First-principles data

Within DFT-HSE06, AgAuCl4Zn in I-4 (remark: doubtful: it includes the strain energy of another functional's geometry) is found to have an energy of mixing ΔE_mix (reference states: Ag2ZnCl4 and Au2ZnCl4, both in space group I-42m) of 0.075 meV atom⁻¹.